{"compound": "gas-phase ion-pair formation e⁻ + Re(NMe2) → Re⁺ + NMe2⁻ + e⁻", "method": "r2SCAN-D4//ωB97X-D3(BJ)", "remark": "not checked against measurements", "0 K thermochemical threshold energy [eV]": 9.35}
{"compound": "elementary step *Al(CH3)3Cl + *WCl4 → *Al(CH3)2Cl + *W(CH3)Cl4 on the W(110) surface", "method": "harmonic transition-state theory on optB88-vdW//rev-vdW-DF2", "remark": "the same calculation in rev-vdW-DF2 missed its lab check on barriers; the barrier may be far too high, as the path may not begin at the reactant's lowest pose; the path may not begin at the reactant's pose; only an estimate, as no saddle converged", "common logarithm of the rate constant of the back reaction in s⁻¹ per site, at 300 °C and unit coverages": 2.9}
{"compound": "B1 N1", "space_group": "F-43m, #216", "system": "As_N, optimal growth conditions for doping, As at 0 eV and N at -2.39 eV on a chemical-potential scale where the pure elements are 0", "method": "r2SCAN with HSE06 band edges", "remark": "not converged with the cell's size; the defect may not keep this charge in a larger cell; an unsure finite-size correction; not checked against measurements", "defect formation energy at the valence band maximum (q = +3) [eV]": 6.70}
{"compound": "polar tetragonal (P4mm) BaTiO3(001) slab between the (001) faces of two short-circuited platinum electrodes", "system": "thickness 17 cation planes, terminated by TiO2, in-plane biaxial strain -1%, face-centered cubic platinum strained to match the ferroelectric, abrupt junctions, single-domain state", "method": "r2SCAN+rVV10", "remark": "not checked against measurements; sensitive to the k-mesh; carriers spilled into the film in r2SCAN+rVV10, so barriers and fields reflect a pinned band edge, not the interface", "electric displacement D at the film center [μC cm⁻²]": 31.8}
{"compound": "amorphous InGaZnO4", "system": "Zn atom (bonded to 3 O and 1 H; to 4 O without the defect; 1.88 Å from the defect) at an O vacancy holding one H (charge +1; as H on metal; the missing O was bonded to 1 In and 3 Zn; nearest metals Zn at 1.9 Å, Zn at 2.0 Å, In at 2.0 Å, Zn at 2.8 Å and Zn at 3.3 Å)", "method": "DFT-r2SCAN", "remark": "not checked against measurements; a learned potential made the glass; includes a lasting rearrangement of the glass; without the cell's charged background, about 0.2 eV higher per unit of positive charge; with the core hole its sign may differ", "initial-state chemical shift of the Zn 1s binding energy from its mean in the defect-free film [eV]": 0.60, "Zn 1s binding energy shift without final-state effects, relative to the same atom in the absence of the defect [eV]": 0.56}
{"compound": "fluorinated MgO(111) with 13.1 bridging F atoms per nm², in which 4.4 O atoms per nm² are then each replaced by 2 F", "system": "0.92 nm² slab cell", "method": "rev-vdW-DF2//r2SCAN+rVV10", "remark": "a rebuilt layer, which a real surface needn't reach", "ΔE_vac vs. the unmodified surface (referenced to the potential deep in the slab) [eV]": 0.25}
{"compound": "wurtzite AlN", "space_group": "P63mc", "system": "N on Al's site, net spin 1 μB at charge -1 and 2 μB at charge -2", "method": "HISS", "remark": "the carrier changes its orbital on the way; one vibration describes it poorly; from an extrapolated curve; such barriers missed their lab check, and real ones can be far lower", "classical barrier to electron trapping by the defect in charge state -1, from configuration-coordinate curves [eV]": 0.29, "classical activation energy for hole capture at charge -2, from the CC diagram [eV]": 2.30}
{"compound": "CuAu-I ordered InGaAs2", "space_group": "P-4m2", "system": "Tc on Ga's site, net spin 1 μB at charge +1 and 0 μB at charge 0", "method": "DFT-r2SCAN", "remark": "such values missed their lab check", "lattice relaxation energy in charge state +1, starting from the relaxed structure of charge state 0 [eV]": 0.06, "Huang–Rhys S of the final charge state +1 after a vertical transition at the geometry of charge state 0": 3.0, "effective vibrational quantum ħΩ at charge +1 along the generalized coordinate Q between charge states +1 and 0 [meV]": 18, "lattice relaxation energy in charge state 0, starting from the relaxed structure of charge state +1 [eV]": 0.06, "Huang–Rhys S of the final charge state 0 after a vertical transition at the geometry of charge state +1": 3.0, "effective vibrational quantum ħΩ at charge 0 along the generalized coordinate Q between charge states +1 and 0 [meV]": 18}
{"compound": "4H-SiC", "system": "Ta_i", "method": "r2SCAN with HSE06 band edges", "remark": "a lower state may be missing; such peaks were too low in GaN", "peak emission energy E_em for hole capture at charge +1 (if radiative) [eV]": 1.42}
{"compound": "Co(acac)2 adsorbed on bare Cu(111)", "system": "non-dissociative adsorption, θ = 0.67 nm⁻²", "method": "r2SCAN+rVV10", "shortest bond from adsorbate Co to surface Cu [Å]": 2.67, "maximum adsorption-induced Co–O bond length change [Å]": -0.047, "largest Δd(C-C) on adsorption [Å]": 0.011}
{"compound": "SiBrCl2(a) → SiCl2(a) + Br(a) on the Si-terminated (110) face of Mo3Si", "method": "harmonic transition-state theory on rev-vdW-DF2", "remark": "this method missed its lab check on barriers", "log10 k_fwd (s⁻¹) at 200 °C": 10.7, "log10 k_fwd (s⁻¹) at 300 °C": 11.0, "log10 k_fwd (s⁻¹) at 400 °C": 11.3, "common logarithm of the rate constant of the back reaction in s⁻¹ per site, at 300 °C and unit coverages": 11.1}
{"compound": "gaseous InH3(NH3)", "system": "name: amminetrihydridoindium", "method": "binary-encounter-Bethe (BEB) theory on Hartree-Fock orbitals with an ωB97M-V threshold", "remark": "not checked against measurements", "rate coefficient for ionization by electron impact (Maxwell–Boltzmann distribution, k_BT_e = 2 eV) [m³/s]": 4e-16, "rate coefficient for ionization by electron impact (Maxwell–Boltzmann distribution, k_BT_e = 3 eV) [m³/s]": 2.8e-15, "rate coefficient for ionization by electron impact (Maxwell–Boltzmann distribution, k_BT_e = 5 eV) [m³/s]": 1.5e-14, "rate coefficient for ionization by electron impact (Maxwell–Boltzmann distribution, k_BT_e = 10 eV) [m³/s]": 6.8e-14}